{"compound": "gas-phase ion-pair formation e⁻ + TaCl2(OEt) → TaCl(OEt)⁺ + Cl⁻ + e⁻", "method": "r²SCAN-D4//ωB97X-D3(BJ)", "remark": "not checked against measurements; a ground state's spin is unsure", "thermochemical reaction threshold ΔE(0 K) [eV]": 8.22}
{"compound": "bare W(110)", "system": "trichloro(cyclopentadienyl)hafnium adsorbed on a full inhibitor layer of (dimethylamino)trimethylsilane (bound by SiMe3(NMe2) → SiC5H14N* + ½ H2; 2.0 per nm²), less one molecule per cell,, 1.48 nm² cell", "method": "rev-vdW-DF2//r²SCAN+rVV10", "remark": "not checked against measurements", "molecular E_ads, negative for exothermic adsorption [eV]": -2.80}
{"compound": "glassy SiO2 of low density", "system": "one H2 molecule, single-cell bottleneck, center-to-nearest-atom distance 3.24 Å in the pristine glass, closest approach 2.95 Å between H and O", "method": "r²SCAN on r²SCAN+rVV10 geometries", "remark": "not checked against measurements; the glass is a bond-switching model; the top is approximate, as no saddle converged", "permeation energy barrier ΔE_perm (top of the easiest pathway through the glass, with the free gas as zero) [eV]": -0.01, "migration barrier from the lowest-energy site to the highest saddle point on the most favorable path through the glass [eV]": 0.03}
{"compound": "the gas-phase ligand exchange B(CH3)3 + AlH3 → BH(CH3)2 + AlH2(CH3)", "method": "ωB97X-D3(BJ)", "r(B–C) of the reacting bond in the first reactant [Å]": 1.58, "first-reactant Mayer bond order for the B–C bond that undergoes reaction": 1.19, "Hirshfeld charge of B in the first reactant [e]": 0.20, "length of the aluminum–hydrogen bond that reacts in the second reactant [Å]": 1.59, "second-reactant Mayer bond order for the Al–H bond that undergoes reaction": 0.95, "aluminum partial charge in reactant 2 (Hirshfeld scheme) [e]": 0.49}
{"compound": "pair of neutral Si and Rh atoms in vacuum", "system": "for the lowest-energy unrestricted determinant found", "method": "scalar-relativistic r²SCAN", "number of unpaired electrons (nα − nβ) at r = 1.1 Å": 1, "number of unpaired electrons (nα − nβ) at r = 1.2 Å": 1, "number of unpaired electrons (nα − nβ) at r = 1.3 Å": 1, "number of unpaired electrons (nα − nβ) at r = 1.4 Å": 1, "number of unpaired electrons (nα − nβ) at r = 1.5 Å": 1, "number of unpaired electrons (nα − nβ) at r = 1.6 Å": 1}
{"compound": "wurtzite GaN", "space_group": "P63mc", "system": "Cu on Ga's site, charge -1, spin 1/2, about Cs symmetry, nucleus: Cu with 4 N at 1.96 to 2.05 Å, part of the defect and with the most spin", "method": "PBEsol on HSE06 geometries", "remark": "transition-metal guests' couplings missed their lab check; not a gapped ground state in this method; the orbital term is left out, and may be large", "⁶³Cu anisotropic HFCC T with A∥ = A_iso + 2T [MHz]": 160}
{"compound": "Al(N(CH3)2)Cl(ad) dissociation to AlCl(ad) + N(CH3)2(ad) over Al3Ti(110) with Al termination", "method": "optB88-vdW//rev-vdW-DF2", "remark": "the same calculation in rev-vdW-DF2 missed its lab check", "ETS − EIS, with the adsorbed reactant as initial state [eV]": 0.98}
{"compound": "the reaction SiCl2OC(CH3)(CHC(CH3)(O))* → SiClOC(CH3)(CHC(CH3)(O))* + Cl* on Ni/Si-terminated NiSi(010) (axes b < a < c)", "method": "RPBE//rev-vdW-DF2", "ETS − EIS, with the adsorbed reactant as initial state [eV]": 0.50}